Simulation summary

According to r2SCAN+rVV10, AlInS2Se [Cmc2_1, no. 36] has a formation energy per atom of -0.95 eV atom⁻¹.